Calculated properties

crystal & symmetry & case & method & remark & result & experiment \\
\hline
hexagonal Hf$_{4}$AlAsN$_{2}$ & P$\bar{6}$m2, hexagonal & - & hybrid DFT (HSE06) & - & volume 15.5 Å³ per atom & - \\
tetragonal Au$_{2}$AgAl & P4/mmm, tetragonal & - & r²SCAN+D3(BJ) & - & DOS near E$_{F}$ (about ±0.2 eV) 0.249 states/eV per atom & - \\
tetragonal MgScSi$_{2}$ & P4/mmm, tetragonal & - & DFT (PBEsol) & - & Debye temperature from elastic constants 465.9 K & - \\
orthorhombic CsLuInF$_{7}$ & Amm2, orthorhombic & - & DFT (PBEsol) & - & formation energy -3.23 eV per atom & - \\
Zn2AlNO2 & Cmc21 & - & DFT (PBEsol) & - & electron band mass 0.25 m_0 & - \\
rhombohedral barium titanium oxide & - & at 16 GPa & DFT (PBEsol) & - & calculated direct band gap 1.919 eV & BaTiO3 (tetragonal, P4mm) at ambient pressure: smallest direct gap 3.05 eV (single crystal, 298 K, from k^2 extrapolation, optical absorption edge) \\
CsRbLi2Cl4 & Amm2 & - & rSCAN & - & calculated band-gap energy 5.83 eV & - \\
orthorhombic YSc$_{2}$Rh$_{3}$Ni$_{3}$In$_{3}$ & Imm2, orthorhombic & - & DFT (LDA) & - & DOS near E$_{F}$ (about ±0.4 eV) 0.655 states/eV per atom & - \\
PdSnS2 & R-3m & on the lattice of PdSnSe2 & hybrid DFT (HSE06) & - & calculated band-gap energy 0.00 eV & - \\
LiPd2Ni9 & P-3m1 & - & PET-OMat-S (machine-learned potential) & - & lowest zone-center optical phonon frequency (negative if imaginary) 98.91 cm^-1 & - \\
Ba2AlAu & P3m1 & - & SG4 & - & DOS near E$_{F}$ (about ±0.2 eV) 1.129 states/eV per atom; mean magnitude of the group velocity on the Fermi surface 2.548 10⁵ m/s; direction-averaged ω$_{p}$ 2.579 eV; intraband plasma energy for polarisation parallel to the basal plane 2.719 eV; c-axis Drude plasma frequency 2.275 eV; direction-averaged ρλ 22.56 10⁻¹⁶ Ω m² & - \\
rhombohedral TlScF$_{6}$ & R$\bar{3}$, rhombohedral & +3.6% uniaxial strain along [0001] & hybrid DFT (HSE06) & - & calculated direct band gap 6.210 eV & - \\
tetragonal Cs$_{4}$BaSr$_{3}$Bi$_{4}$ & I$\bar{4}$2m, tetragonal & - & PET-OMAD-S (machine-learned potential) & - & formation energy -0.73 eV per atom & - \\
monoclinic NaLi$_{3}$Cl$_{2}$I$_{2}$ & C2, monoclinic & - & DFT (LDA) & doubtful: it includes the strain energy of another functional's geometry & formation energy -1.70 eV per atom & - \\
monoclinic Mo$_{2}$GeSi$_{3}$ & C2, monoclinic & - & MACE-MPA-0 (machine-learned potential) & without LO-TO splitting & highest Γ-point phonon frequency 357 cm^-1 & - \\
orthorhombic Sr$_{2}$HgAs$_{2}$ & Cmc2$_{1}$, orthorhombic & - & DFT (PBEsol) & - & Hill-averaged shear modulus G$_{H}$ 25.00 GPa; Young's modulus E in the Hill approximation 62.92 GPa; maximum phonon frequency at Γ (simulation cell) 172.2 cm^-1; isotropic Poisson ratio (VRH) 0.259; v$_{L}$ (polycrystal) 3.501 km/s; S-wave velocity of the polycrystalline material 1.998 km/s & - \\
FeF4 & Cmmm & - & MS0 & not the ground state & maximum atom-resolved spin moment 3.293 μB & - \\
trigonal SrLaAg$_{2}$Sn$_{2}$ & P$\bar{3}$m1, trigonal & on the lattice of SrLaAg2Ge2 & DFT (r2SCAN) & - & DOS near E$_{F}$ (about ±0.2 eV) 0.502 states/eV per atom; direction-averaged ω$_{p}$ 3.142 eV; intraband plasma energy for polarisation parallel to the basal plane 3.713 eV; c-axis Drude plasma frequency 1.424 eV; direction-averaged ρλ 25.25 10⁻¹⁶ Ω m²; in-plane ρλ product 18.15 10⁻¹⁶ Ω m² & - \\
rhombohedral perovskite lanthanum aluminum oxide & - & - & SevenNet-0 (machine-learned potential) & - & formation energy -3.34 eV per atom & formation enthalpy -3588 kJ/mol for La2Al2O6 (298 K) \\
α-krypton difluoride & - & at 2 GPa & r²SCAN+D3(BJ) & - & volume 16.4 Å³ per atom & - \\
cubic Sr$_{2}$AlFeO$_{6}$ & Fm$\bar{3}$m, cubic & - & DFT (PBEsol) & not the ground state & K$_{0}$ 180 GPa & - \\
tetragonal dinickel boride & I4/mcm, tetragonal & - & HISS & - & DOS near E$_{F}$ (about ±0.2 eV) 0.335 states/eV per atom & - \\
Ca2SeTe & R3m & - & DFT (PBEsol) & - & volume 28.4 Å³ per atom & - \\
orthorhombic FeNO$_{2}$F$_{6}$ & Cmmm, orthorhombic & at 6 GPa & HSE06+D3(BJ) & - & volume 10.5 Å³ per atom & - \\